Simulation summary

reaction HCOOH* → HCO* + OH* on Rh(211) precovered with 1.7 (MeCp) per nm², in-plane cell area 1.78 nm² by RPBE//rev-vdW-DF2 (remark: the layer has a lower arrangement that the search missed; the clean surface's cell may differ in width) → energy of the transition state less that on the clean surface, both relative to the gas -0.30 eV
CH3CH(CH3)OH* → CH3C(CH3)OH* + H* reaction on toluene-precovered (1.1 toluene/nm²) Mo(110), in-plane cell area 1.75 nm² by RPBE//rev-vdW-DF2 (remark: the clean surface's cell may differ in width) → energy of the transition state less that on the clean surface, both relative to the gas 0.14 eV
reaction H2* → 2 H* on Al/Ni-terminated NiAl(110) precovered with 14.9 H per nm², in-plane cell area 0.94 nm² by optB88-vdW//rev-vdW-DF2 (remark: the same calculation in rev-vdW-DF2 missed its lab check on clean surfaces' barriers; DFT didn't follow the whole path; it binds differently on the clean surface) → energy of the transition state less that on the clean surface, both relative to the gas 0.05 eV
the reaction Ru(acac)3* → Ru(CH3C(O)CHC(CH2)O)(acac)2* + H* on Ru(10-15) precovered with 5.9 CO per nm², 1.69 nm² cell, acac: acetylacetonate by RPBE//rev-vdW-DF2 → energy of the transition state less that on the clean surface, both relative to the gas 3.15 eV
reaction Ru(acac)2(CO)2* → Ru(acac)(CO)2* + acac* on Al-terminated RuAl(100) precovered with 1.9 acac per nm², 1.61 nm² cell, acac: acetylacetonate by r2SCAN+rVV10//rev-vdW-DF2 (remark: the same calculation in rev-vdW-DF2 missed its lab check on clean surfaces' barriers; the barrier may be far too high, as the path may not begin at the reactant's lowest pose; the clean surface was searched harder than the layer; it binds differently on the clean surface) → energy of the transition state less that on the clean surface, both relative to the gas 0.89 eV
Ir(CH2CHCH2)3* → Ir(CH2CHCH2)2(CH2CCH2)* + H* on Ir(111) precovered with 5.0 CH3C/nm², in-plane cell area 1.61 nm² by RPBE//rev-vdW-DF2 (remark: the barrier may be too low, as DFT didn't follow the whole path; it binds differently on the clean surface; the clean surface's cell may differ in width) → energy of the transition state less that on the clean surface, both relative to the gas 1.53 eV
the reaction Ni(iPr-amd)2* → Ni(CH3CH(CH3)NC(CH2)NCH(CH3)CH3)(iPr-amd)* + H* on Ni/Si-terminated NiSi(111) precovered with 0.6 iPr-amd per nm², 1.54 nm² cell, iPr-amd: N,N'-diisopropylacetamidinate by rev-vdW-DF2 (remark: this method missed its lab check on clean surfaces' barriers; the clean surface was searched harder than the layer; it binds differently on the clean surface) → energy of the transition state less that on the clean surface, both relative to the gas 1.52 eV
the reaction Si3H8* → SiH3SiH2SiH2* + H* on Si-terminated NbSi2(10-12) precovered with 3.9 N(CH3)2 per nm², 1.53 nm² cell by RPBE//rev-vdW-DF2 (remark: the surface itself rearranges; the layer rearranges into a higher form than its reference, and a lower one may exist; it binds differently on the clean surface) → energy of the transition state less that on the clean surface, both relative to the gas 1.59 eV